Simulation summary

wurtzite BeO (#186), substitutional palladium on the beryllium site (PdBe) by HSE06 (remark: this charge state isn't settled) -> nearest-neighbour distance dNN of Pd (neighbour: O), charge +2 1.93 Å, Pd off-site displacement, q = +2 0.23 Å, nearest-neighbour distance dNN of Pd (neighbour: O), charge +1 1.95 Å, Pd off-site displacement, q = +1 0.29 Å, nearest-neighbour distance dNN of Pd (neighbour: O), charge 0 2.01 Å, Pd off-site displacement, q = 0 0.16 Å